At the PBEsol+DMFT level, a Mo$_{\mathrm{Fe}}$ center in tetragonal FePtNi$_{2}$ [I$\bar{4}$m2, tetragonal] (20% Mo doping) shows a maximum PM-phase persistent d-shell moment of 2.537 μ_B and a largest instantaneous d-shell magnetic moment of 2.772 μ_B.
At the PBEsol+DMFT level, a neutral Co$_{\mathrm{In}}$ center in orthorhombic CoNiInSb [Pmma, orthorhombic] (32-atom supercell) shows a maximum PM-phase persistent d-shell moment of 1.634 μ_B and a largest instantaneous d-shell magnetic moment of 1.913 μ_B.
At the PBEsol+DMFT level, B20 CoSi shows a maximum PM-phase persistent d-shell moment of 0.055 μ_B and a largest instantaneous d-shell magnetic moment of 1.314 μ_B.
At the PBEsol+DMFT level, hexagonal Mg$_{2}$RhSi (10$\bar{1}$0) [P6$_{3}$/mmc, hexagonal] (film 3.6 angstroms in thickness) shows a maximum PM-phase persistent d-shell moment of 0.010 μ_B, a largest instantaneous d-shell magnetic moment of 0.989 μ_B and an effective mass enhancement of 1.017.
At the PBEsol+DMFT level, the (110) surface of TiMnRhGe [F-43m] (6.3 Å film) shows a maximum PM-phase persistent d-shell moment of 2.918 μ_B and a largest instantaneous d-shell magnetic moment of 3.221 μ_B.
According to PBEsol+DMFT, orthorhombic Fe$_{2}$CoPtB$_{2}$ [Fmm2, orthorhombic] has a maximum PM-phase persistent d-shell moment of 1.393 μ_B, a largest instantaneous d-shell magnetic moment of 2.148 μ_B and an effective mass enhancement of 2.761.
At the PBEsol+DMFT level, Li substituting for Sn in MnCo2Sn [Fm-3m] (1 in 8) shows a maximum PM-phase persistent d-shell moment of 3.539 μ_B and a largest instantaneous d-shell magnetic moment of 3.690 μ_B.
At the PBEsol+DMFT level, trigonal SrPtPdO$_{6}$ (11$\bar{2}$0) [P312, trigonal] (film 10.4 angstroms in thickness) shows a maximum PM-phase persistent d-shell moment of 0.057 μ_B and a largest instantaneous d-shell magnetic moment of 1.161 μ_B.
At the PBEsol+DMFT level, Co4Al3Ge [Pmmm] shows a maximum PM-phase persistent d-shell moment of 0.299 μ_B and a largest instantaneous d-shell magnetic moment of 1.346 μ_B.
According to PBEsol+DMFT, a B$_{\mathrm{C}}$ center in hexagonal TiMnGaC [P$\bar{6}$m2, hexagonal] (1 in every 8 substituted) has a maximum PM-phase persistent d-shell moment of 1.182 μ_B and a largest instantaneous d-shell magnetic moment of 2.253 μ_B.
According to PBEsol+DMFT, an As$_{\mathrm{O}}$ center in powellite (CaMoO$_{4}$) (1 in every 16 substituted) has a maximum PM-phase persistent d-shell moment of 0.286 μ_B and a largest instantaneous d-shell magnetic moment of 1.642 μ_B.
According to PBEsol+DMFT, cubic Cr$_{6}$AlP [Pm$\bar{3}$, cubic] has a maximum PM-phase persistent d-shell moment of 0.156 μ_B and a largest instantaneous d-shell magnetic moment of 1.937 μ_B.